crystal & space group & case & theory & remark & substitution energy [eV] \\
\hline
3C-CSi & F$\bar{4}$3m, cubic & N substituting for C, 1-in-16 replacement & LDA & doubtful: it includes the strain energy of another functional's geometry & -1.6 \\
YAgO2 & P63/mmc & Mg substituting for Ag, under +1.2% of biaxial strain in the (0001) plane (on the ordered crystal's own axes), 1 in 8 & SevenNet-0 (machine-learned potential) & - & -2.5 \\
MoS$_{2}$Se$_{2}$Ta & P3m1, trigonal & Sb substituting for S (next to 3 Ta), 1-in-8 replacement & PBE & doubtful: it includes the strain energy of another functional's geometry & 2.7 \\
GeSi & P1, triclinic & Mg substituting for Si (site 3 of 6), 1-in-12 replacement & rSCAN & doubtful: it includes the strain energy of another functional's geometry & 1.8 \\
InN$_{4}$Sc$_{3}$ & P4/mmm, tetragonal & C substituting for N (next to 1 In and 5 Sc), 1-in-16 replacement & SevenNet-l3i5 (machine-learned potential) & - & 2.8 \\
orthorhombic AlCsH$_{4}$ & - & Ge substituting for Al, 1-in-4 replacement & PET-OMat-S+D3(BJ) (machine-learned potential) & - & 1.5 \\
MgO$_{4}$Zn$_{3}$ & Cm, monoclinic & F substituting for O (site 1 of 4), -2.4% biaxial strain in the (11$\bar{2}$0) plane, 1/16 doping & PBE+rVV10L & doubtful: it includes the strain energy of another functional's geometry & 0.3 \\
Ruddlesden–Popper O$_{7}$Sr$_{3}$Ti$_{2}$ & - & La substituting for Sr (12-fold site), 1-in-6 replacement & LAK & doubtful: it includes the strain energy of another functional's geometry & -0.6 \\
As$_{5}$Ga$_{4}$In & R3m, rhombohedral & Hg substituting for Ga (site 1 of 4), 1-in-16 replacement & SevenNet-l3i5 (machine-learned potential) & - & 1.1 \\
PdSi & P2$_{1}$3, cubic & Ga substituting for Si, 1-in-16 replacement & optB88-vdW & doubtful: it includes the strain energy of another functional's geometry & -0.7 \\
AlSnZr$_{6}$ & Pm$\bar{3}$, cubic & Zn substituting for Al, 1-in-4 replacement & PET-MAD-S 1.6 (machine-learned potential) & - & 0.7 \\
AsIn$_{2}$Sb & P3m1, trigonal & Bi substituting for Sb (site 1 of 3), 1-in-9 replacement & PBEsol & doubtful: it includes the strain energy of another functional's geometry & 0.4 \\